DFT results

Task: estimate the PBEsol result for A15 SnTa3 (P = 4 GPa).
Answer: density of electronic states g(E) within roughly 0.2 eV on either side of the Fermi level 1.151 states/eV per atom

Q: What does r2SCAN give for Co2Ge2U (I4/mmm) (under biaxial strain of +2.4% in the (001) plane, other dimensions fixed)?
A: The density of electronic states g(E) within roughly 0.2 eV on either side of the Fermi level is 1.113 states/eV per atom, the DOS spin polarization near EF is 45.10 % and the maximum local spin moment is 2.354 μ_B.

Task: estimate the LDA result for Al3Co (P6_3/mmc) (+2.25% [0001] uniaxial strain).
Answer: density of electronic states g(E) within roughly 0.2 eV on either side of the Fermi level 0.215 states/eV per atom, strain-induced change in total energy 6.074 meV atom⁻¹ and uniaxial tensile stress (negative in compression) 6.211 GPa

Q: What does r2SCAN give for Ni5Cu (P-6m2) (-1.5% biaxial strain in the (0001) plane)?
A: The density of electronic states g(E) within roughly 0.2 eV on either side of the Fermi level is 1.237 states/eV per atom, the DOS spin polarization near EF is -76.16 %, the maximum local spin moment is 0.767 μ_B, the orbital moment of the most magnetic element is 0.051 μ_B, the strain-induced change in total energy is 6.771 meV atom⁻¹ and the half-trace of the in-plane stress tensor (compression negative) is -6.861 GPa.

Task: estimate the TASK result for TaMnGaC (P-6m2).
Answer: density of electronic states g(E) within roughly 0.2 eV on either side of the Fermi level 0.458 states/eV per atom, DOS spin polarization near EF 6.48 % and maximum local spin moment 2.879 μ_B

Task: estimate the WC result for Ni2CuIn5 (Imm2).
Answer: density of electronic states g(E) within roughly 0.2 eV on either side of the Fermi level 0.465 states/eV per atom

Task: estimate the rMS-RPBEl result for O2Sb2Se (Immm) (P = 1.5 GPa).
Answer: density of electronic states g(E) within roughly 0.2 eV on either side of the Fermi level 0.080 states/eV per atom

Task: estimate the r2SCAN result for Sc6TeSe (Amm2) (+3% biaxial strain in the (001) plane) (remark: doubtful: the average over energy may be far from the value at the Fermi level itself, and can even change the other way).
Answer: density of electronic states g(E) within roughly 0.2 eV on either side of the Fermi level 1.160 states/eV per atom

Q: What does r2SCAN give for VNi5 (C2/m) (on the lattice of TiNi5)?
A: The density of electronic states g(E) within roughly 0.2 eV on either side of the Fermi level is 1.049 states/eV per atom.

Task: estimate the rev-vdW-DF2 result for MnTe4Ti (C2/m) (P = 6 GPa).
Answer: density of electronic states g(E) within roughly 0.2 eV on either side of the Fermi level 0.599 states/eV per atom, DOS spin polarization near EF -21.38 % and maximum local spin moment 2.500 μ_B

Q: What does PBEsol give for Cu2InRhSc4 (R-3m)?
A: The density of electronic states g(E) within roughly 0.2 eV on either side of the Fermi level is 0.664 states/eV per atom.

Task: estimate the rev-vdW-DF2 result for GeMgNSr2 (P2_1/m) (remark: doubtful).
Answer: density of electronic states g(E) within roughly 0.2 eV on either side of the Fermi level 0.526 states/eV per atom

Task: estimate the mBEEF result for PtVMoS6 (Cm).
Answer: density of electronic states g(E) within roughly 0.2 eV on either side of the Fermi level 0.350 states/eV per atom

Q: What does optB88-vdW give for AlB2-type B2Ta (P6/mmm)?
A: The density of electronic states g(E) within roughly 0.2 eV on either side of the Fermi level is 0.344 states/eV per atom and the mean Fermi speed is 8.554 10⁵ m/s.

Q: What does optB88-vdW give for Nb2PdS6 (C2/m) (P = 0.5 GPa)?
A: The density of electronic states g(E) within roughly 0.2 eV on either side of the Fermi level is 0.170 states/eV per atom.

Task: estimate the MGGAC result for NiTa7 (Im-3m).
Answer: density of electronic states g(E) within roughly 0.2 eV on either side of the Fermi level 1.029 states/eV per atom

Task: estimate the HSE06 result for Ba2PbRuS6 (P4/mmm) (P = 4 GPa).
Answer: density of electronic states g(E) within roughly 0.2 eV on either side of the Fermi level 0.150 states/eV per atom and maximum local spin moment 2.118 μ_B

Task: estimate the mBEEF result for Ge3SSe3Te2 (P3m1) ((0001) plane strained biaxially by -3.6%).
Answer: density of electronic states g(E) within roughly 0.2 eV on either side of the Fermi level 0.459 states/eV per atom

Task: estimate the MS2 result for AlAuNi2 (F-43m).
Answer: density of electronic states g(E) within roughly 0.2 eV on either side of the Fermi level 0.622 states/eV per atom and mean Fermi speed 5.181 10⁵ m/s

Task: estimate the PBEsol+SOC result for AuW3 (Pm-3n).
Answer: density of electronic states g(E) within roughly 0.2 eV on either side of the Fermi level 0.773 states/eV per atom

Task: estimate the r2SCAN result for CCdHf3 (Cmcm) (keeping the Hf3AlC lattice).
Answer: density of electronic states g(E) within roughly 0.2 eV on either side of the Fermi level 0.479 states/eV per atom

Q: What does LDA give for Ge2HfNi2Si2Zr3 (Cm) (under biaxial strain of -4.5% in the (010) plane, other dimensions fixed)?
A: The density of electronic states g(E) within roughly 0.2 eV on either side of the Fermi level is 0.508 states/eV per atom.

Q: What does r2SCAN give for HfNSc (P-6m2) (P = 10 GPa)?
A: The density of electronic states g(E) within roughly 0.2 eV on either side of the Fermi level is 0.329 states/eV per atom.

Q: What does revTPSS give for Ru2Al3 (I4/mmm) (-1.5% biaxial strain in the (001) plane, other dimensions held)?
A: The density of electronic states g(E) within roughly 0.2 eV on either side of the Fermi level is 0.263 states/eV per atom.

Q: What does r2SCAN+rVV10 give for HfS2Se2V (P-3m1)?
A: The density of electronic states g(E) within roughly 0.2 eV on either side of the Fermi level is 0.276 states/eV per atom, the DOS spin polarization near EF is 84.24 %, the Voigt–Reuss–Hill shear modulus is 16.75 GPa, the E_Hill is 43.58 GPa, the stiffness matrix element C11 is 93.44 GPa and the stiffness matrix element C12 is 63.22 GPa.

Q: What does vdW-DF-C09 give for inverse Heusler FeGaTi2 (F-43m) (+1.2% [111] uniaxial strain)?
A: The density of electronic states g(E) within roughly 0.2 eV on either side of the Fermi level is 1.658 states/eV per atom and the mean Fermi speed is 1.490 10⁵ m/s.

Q: What does r2SCAN+SOC give for H4SrTi (R-3m) (P = 8 GPa)?
A: The density of electronic states g(E) within roughly 0.2 eV on either side of the Fermi level is 0.294 states/eV per atom.

Q: What does r2SCAN+rVV10 give for Pt4Cd3Al (I4/mmm)?
A: The density of electronic states g(E) within roughly 0.2 eV on either side of the Fermi level is 0.208 states/eV per atom.

Task: estimate the TPSS result for Cu3Ti-type Cu3Sn (+2.4% [010] uniaxial strain).
Answer: density of electronic states g(E) within roughly 0.2 eV on either side of the Fermi level 0.260 states/eV per atom

Q: What does PBEsol give for CrMnV4 (P4/mmm) ((100) plane strained biaxially by +2.4%)?
A: The density of electronic states g(E) within roughly 0.2 eV on either side of the Fermi level is 0.851 states/eV per atom, the strain-induced change in total energy is 17.99 meV atom⁻¹ and the half-trace of the in-plane stress tensor (compression negative) is 9.911 GPa.

Q: What does r2SCAN give for Na4NiO4 (C2/m)?
A: The density of electronic states g(E) within roughly 0.2 eV on either side of the Fermi level is 0.295 states/eV per atom, the DOS spin polarization near EF is -97.46 % and the maximum local spin moment is 0.957 μ_B.

Task: estimate the WC result for Pd3Cu3Sn2 (Pmmm).
Answer: density of electronic states g(E) within roughly 0.2 eV on either side of the Fermi level 0.408 states/eV per atom